Simulation summary

PtLi₂O₂ (Immm), (100) face
functional: r²SCAN
E_surf: 0.76 J/m^2

Al₂MgSe₄ spinel, (100) face
functional: r2SCAN+rVV10
E_surf: 0.58 J/m^2

La₃Li₁₂As₇ (P1), (001) face
functional: r²SCAN
remark: perhaps lowered by a distortion
E_surf: 0.67 J/m^2

GeSeS2 (P212121), (102) surface
functional: r²SCAN
E_surf: 0.29 J/m^2

FeNiP (P-62m), (10-11) surface
functional: r²SCAN
E_surf: 1.56 J/m^2

NbMoO4 (Pca21), (121) surface
functional: r2SCAN+U
remark: may be polar
E_surf: 1.30 J/m^2

anti-La2O3-type Mg₃Sb₂, (01-11) face
functional: r²SCAN
E_surf: 0.41 J/m^2

rock-salt PbSe (Fm-3m), (311) surface
functional: r2SCAN+rVV10
E_surf: 0.48 J/m^2

NbMn2 (Fd-3m), (100) surface
functional: r2SCAN+rVV10
E_surf: 2.84 J/m^2

CdSrCs₂I₆ (P2₁/c), (001) face
functional: r2SCAN+rVV10
E_surf: 0.23 J/m^2

Pd₇CoS₂ (P1), (101) face
functional: r²SCAN
E_surf: 1.23 J/m^2

Sb₂As₂Te₃ (R-3m), (0001) face
functional: r2SCAN+D4
E_surf: 0.22 J/m^2

GaInSe₂ (R3m), (11-20) face
functional: r2SCAN+rVV10
E_surf: 0.75 J/m^2

B₄C (Cm), (40-1) face
functional: r²SCAN
remark: may be polar
E_surf: 3.62 J/m^2

Cs3Au3Bi2 (Cmcm), (100) surface
functional: r²SCAN
E_surf: 0.16 J/m^2

Ti₂P (Pnnm), (031) face
functional: r²SCAN
E_surf: 2.07 J/m^2

B₄O₃N₂ (Fdd2), (011) face
functional: r²SCAN
remark: may be polar
E_surf: 1.28 J/m^2

Pd₃Ni₂ (I4/mmm), (105) face
functional: r²SCAN
E_surf: 1.67 J/m^2

MoAl5 (P6322), (11-20) surface
functional: r²SCAN
E_surf: 1.54 J/m^2

WRh₂O₆ (P4₂/mnm), (100) face
functional: r2SCAN+rVV10
E_surf: 1.88 J/m^2

HgCdO2 (C2/m), (100) surface
functional: r2SCAN+rVV10
E_surf: 0.75 J/m^2

LaLi₃As₂ (P6₃mc), (10-10) face
functional: r²SCAN
E_surf: 0.65 J/m^2

CoCrTi₂As₂ (P2₁/m), (110) face
functional: r2SCAN+rVV10
E_surf: 2.01 J/m^2

BiAuCs₂ (P2₁/m), (010) face
functional: r²SCAN
E_surf: 0.13 J/m^2

Be₂CO₄ (I-42d), (310) face
functional: r²SCAN
E_surf: 0.97 J/m^2

NiFe₃Y₆ (Cm), (10-1) face
functional: r²SCAN
E_surf: 0.93 J/m^2

Mg3IrO6 (R3), (10-14) surface
functional: r²SCAN
remark: may be polar
E_surf: 1.39 J/m^2

In2Ti2O7 (C2/m), (111) surface
functional: r²SCAN
E_surf: 1.07 J/m^2

rock-salt SnS (Fm-3m), (110) face
functional: r2SCAN+rVV10
E_surf: 0.30 J/m^2

Nb33B6N14 (P321), (01-11) surface
functional: GGA-PBEsol
E_surf: 3.04 J/m^2

Pd₃IrMn₄ (P4mm), (112) face
functional: r²SCAN
E_surf: 1.70 J/m^2

As₂Se₃ (C2/m), (100) face
functional: r²SCAN
E_surf: 0.06 J/m^2